Calculated properties

- beta-Ga₂O₃, nearest-neighbor In_Ga–Gaᵢ pair, lowest formation energy configuration for each q: hybrid DFT (HSE06) (remark: not checked against measurements) CTL (+3/+1) referenced to the valence band edge, cell volume changed hydrostatically by -1.5% 3.621 eV, CTL (+3/+1) referenced to the valence band edge, cell volume changed hydrostatically by +1.5% 3.453 eV, Fermi level above E_V at which the stable charge state changes between +3 and +1, with -2% biaxial strain in the (001) plane 3.747 eV, Fermi level above E_V at which the stable charge state changes between +3 and +1, with +2% biaxial strain in the (001) plane 3.280 eV, ε(+3/+1) − E_VBM under [100] uniaxial stress at -1% strain 3.561 eV, ε(+3/+1) − E_VBM under [100] uniaxial stress at +1% strain 3.515 eV
- zinc-blende AlAs in F-43m, Si on Al's site next to Te on As's site, in its lowest form at each charge: hybrid DFT (HSE06) (remark: the pair may not be bound; not checked against measurements) CTL (+2/0) referenced to the valence band edge, cell volume changed hydrostatically by -1.5% 1.287 eV, CTL (+2/0) referenced to the valence band edge, cell volume changed hydrostatically by +1.5% 1.294 eV, defect level (+2/0) above E_v with -2% biaxial strain in the (001) plane, in the energetically preferred orientation 1.210 eV, defect level (+2/0) above E_v with +2% biaxial strain in the (001) plane, in the energetically preferred orientation 1.168 eV, thermodynamic transition level (+2/0) relative to the valence band maximum, uniaxial stress along [110] giving -1% strain, energetically preferred orientation 1.222 eV, thermodynamic transition level (+2/0) relative to the valence band maximum, uniaxial stress along [110] giving +1% strain, energetically preferred orientation 1.254 eV
- theta-Al₂O₃, nearest-neighbor F_O–Hf_Al pair, lowest formation energy configuration for each q: hybrid DFT (HSE06) (remark: the supercell may bias an open shell's anisotropy; not checked against measurements) CTL (-1/-2) referenced to the valence band edge, cell volume changed hydrostatically by -1.5% 6.109 eV, CTL (-1/-2) referenced to the valence band edge, cell volume changed hydrostatically by +1.5% 6.028 eV, Fermi level above E_V at which the stable charge state changes between -1 and -2, with -2% biaxial strain in the (001) plane 6.122 eV, Fermi level above E_V at which the stable charge state changes between -1 and -2, with +2% biaxial strain in the (001) plane 6.016 eV, ε(-1/-2) − E_VBM under [100] uniaxial stress at -1% strain 6.101 eV, ε(-1/-2) − E_VBM under [100] uniaxial stress at +1% strain 6.038 eV
- monoclinic HfO₂ in P2₁/c, nearest-neighbor Lu_Hf–Cuᵢ pair, lowest formation energy configuration for each q: hybrid DFT (HSE06) (remark: the supercell may bias an open shell's anisotropy; not checked against measurements) CTL (+1/0) referenced to the valence band edge, cell volume changed hydrostatically by -1.5% 2.722 eV, CTL (+1/0) referenced to the valence band edge, cell volume changed hydrostatically by +1.5% 2.739 eV, Fermi level above E_V at which the stable charge state changes between +1 and 0, with -2% biaxial strain in the (001) plane 2.689 eV, Fermi level above E_V at which the stable charge state changes between +1 and 0, with +2% biaxial strain in the (001) plane 2.754 eV, ε(+1/0) − E_VBM under [100] uniaxial stress at -1% strain 2.699 eV, ε(+1/0) − E_VBM under [100] uniaxial stress at +1% strain 2.756 eV
- wurtzite AlN in P63mc, Hf on Al's site next to interstitial N, in its lowest form at each charge: hybrid DFT (HSE06) (remark: not checked against measurements) CTL (0/-2) referenced to the valence band edge, cell volume changed hydrostatically by -1.5% 4.357 eV, CTL (0/-2) referenced to the valence band edge, cell volume changed hydrostatically by +1.5% 4.352 eV, Fermi level above E_V at which the stable charge state changes between 0 and -2, with -2% biaxial strain in the (001) plane 4.475 eV, Fermi level above E_V at which the stable charge state changes between 0 and -2, with +2% biaxial strain in the (001) plane 4.185 eV, thermodynamic transition level (0/-2) relative to the valence band maximum, uniaxial stress along [100] giving -1% strain, energetically preferred orientation 4.365 eV, thermodynamic transition level (0/-2) relative to the valence band maximum, uniaxial stress along [100] giving +1% strain, energetically preferred orientation 4.316 eV
- bixbyite In2O3 in Ia-3, Mo on In's site next to interstitial O, in its lowest form at each charge: hybrid DFT (HSE06) (remark: not checked against measurements) CTL (+3/+1) referenced to the valence band edge, cell volume changed hydrostatically by -1.5% 1.120 eV, CTL (+3/+1) referenced to the valence band edge, cell volume changed hydrostatically by +1.5% 1.198 eV, defect level (+3/+1) above E_v with -2% biaxial strain in the (001) plane, in the energetically preferred orientation 1.103 eV, defect level (+3/+1) above E_v with +2% biaxial strain in the (001) plane, in the energetically preferred orientation 1.187 eV, thermodynamic transition level (+3/+1) relative to the valence band maximum, uniaxial stress along [110] giving -1% strain, energetically preferred orientation 1.131 eV, thermodynamic transition level (+3/+1) relative to the valence band maximum, uniaxial stress along [110] giving +1% strain, energetically preferred orientation 1.161 eV
- wurtzite ZnO in P6₃mc, nearest-neighbor N_O–Na_Zn pair, lowest formation energy configuration for each q: hybrid DFT (HSE06) (remark: its two charges lie on unlike sites or axes; not checked against measurements) CTL (+2/-1) referenced to the valence band edge, cell volume changed hydrostatically by -1.5% 1.003 eV, CTL (+2/-1) referenced to the valence band edge, cell volume changed hydrostatically by +1.5% 1.175 eV, Fermi level above E_V at which the stable charge state changes between +2 and -1, with -2% biaxial strain in the (001) plane 0.972 eV, Fermi level above E_V at which the stable charge state changes between +2 and -1, with +2% biaxial strain in the (001) plane 1.233 eV, thermodynamic transition level (+2/-1) relative to the valence band maximum, uniaxial stress along [100] giving -1% strain, energetically preferred orientation 1.061 eV, thermodynamic transition level (+2/-1) relative to the valence band maximum, uniaxial stress along [100] giving +1% strain, energetically preferred orientation 1.101 eV
- 4H-SiC, nearest-neighbor Si_C–v_C pair, lowest formation energy configuration for each q: hybrid DFT (HSE06) (remark: not checked against measurements) CTL (+2/+1) referenced to the valence band edge, cell volume changed hydrostatically by -1.5% 1.232 eV, CTL (+2/+1) referenced to the valence band edge, cell volume changed hydrostatically by +1.5% 1.282 eV, Fermi level above E_V at which the stable charge state changes between +2 and +1, with -2% biaxial strain in the (001) plane 1.122 eV, thermodynamic transition level (+2/+1) relative to the valence band maximum, uniaxial stress along [100] giving -1% strain, energetically preferred orientation 1.149 eV, thermodynamic transition level (+2/+1) relative to the valence band maximum, uniaxial stress along [100] giving +1% strain, energetically preferred orientation 1.212 eV
- rhombohedral AlLaO₃, Mn_Al center, lowest formation energy configuration for each q: hybrid DFT (HSE06) (remark: rough, as the host's stress is far from linear; the supercell may bias an open shell's anisotropy; not checked against measurements) CTL (+1/0) referenced to the valence band edge, cell volume changed hydrostatically by -1.5% 2.690 eV, CTL (+1/0) referenced to the valence band edge, cell volume changed hydrostatically by +1.5% 2.492 eV, Fermi level above E_V at which the stable charge state changes between +1 and 0, with +2% biaxial strain in the (001) plane 2.286 eV, thermodynamic transition level (+1/0) relative to the valence band maximum, uniaxial stress along [100] giving -1% strain, energetically preferred orientation 2.497 eV, thermodynamic transition level (+1/0) relative to the valence band maximum, uniaxial stress along [100] giving +1% strain, energetically preferred orientation 2.509 eV
- monoclinic ZrO2 in P21/c, Ga on Zr's site next to Ga on Zr's site, in its lowest form at each charge: hybrid DFT (HSE06) (remark: its two charges lie on unlike sites or axes; not checked against measurements) CTL (0/-2) referenced to the valence band edge, cell volume changed hydrostatically by -1.5% 1.586 eV, CTL (0/-2) referenced to the valence band edge, cell volume changed hydrostatically by +1.5% 1.601 eV, Fermi level above E_V at which the stable charge state changes between 0 and -2, with -2% biaxial strain in the (001) plane 1.668 eV, Fermi level above E_V at which the stable charge state changes between 0 and -2, with +2% biaxial strain in the (001) plane 1.560 eV, ε(0/-2) − E_VBM under [100] uniaxial stress at -1% strain 1.629 eV, ε(0/-2) − E_VBM under [100] uniaxial stress at +1% strain 1.548 eV
- ordered Hf₀.₅Zr₀.₅O₂ in Pc, nearest-neighbor Al_Zr–Y_Hf pair, ordered phase of the alloy, minimum-energy defect configuration at each q: hybrid DFT (HSE06) (remark: its two charges lie on unlike sites or axes; not checked against measurements) CTL (0/-2) referenced to the valence band edge, cell volume changed hydrostatically by -1.5% 1.476 eV, CTL (0/-2) referenced to the valence band edge, cell volume changed hydrostatically by +1.5% 1.505 eV, Fermi level above E_V at which the stable charge state changes between 0 and -2, with +2% biaxial strain in the (001) plane 1.493 eV, ε(0/-2) − E_VBM under [100] uniaxial stress at +1% strain 1.484 eV
- hexagonal GaN, nearest-neighbor Ca_Ga–Mn_Ga pair, lowest formation energy configuration for each q: hybrid DFT (HSE06) (remark: not checked against measurements) CTL (+1/0) referenced to the valence band edge, cell volume changed hydrostatically by -1.5% 0.894 eV, CTL (+1/0) referenced to the valence band edge, cell volume changed hydrostatically by +1.5% 0.868 eV, Fermi level above E_V at which the stable charge state changes between +1 and 0, with -2% biaxial strain in the (001) plane 0.937 eV, Fermi level above E_V at which the stable charge state changes between +1 and 0, with +2% biaxial strain in the (001) plane 0.697 eV, thermodynamic transition level (+1/0) relative to the valence band maximum, uniaxial stress along [100] giving -1% strain, energetically preferred orientation 0.842 eV, thermodynamic transition level (+1/0) relative to the valence band maximum, uniaxial stress along [100] giving +1% strain, energetically preferred orientation 0.811 eV
- ZrSiO₄ in I4₁/amd, nearest-neighbor La_Zr–Hᵢ pair, lowest formation energy configuration for each q: hybrid DFT (HSE06) (remark: the pair may not be bound; not checked against measurements) CTL (0/-2) referenced to the valence band edge, cell volume changed hydrostatically by -1.5% 5.014 eV, CTL (0/-2) referenced to the valence band edge, cell volume changed hydrostatically by +1.5% 4.981 eV, Fermi level above E_V at which the stable charge state changes between 0 and -2, with -2% biaxial strain in the (001) plane 4.951 eV, Fermi level above E_V at which the stable charge state changes between 0 and -2, with +2% biaxial strain in the (001) plane 5.020 eV, thermodynamic transition level (0/-2) relative to the valence band maximum, uniaxial stress along [100] giving -1% strain, energetically preferred orientation 4.998 eV, thermodynamic transition level (0/-2) relative to the valence band maximum, uniaxial stress along [100] giving +1% strain, energetically preferred orientation 5.018 eV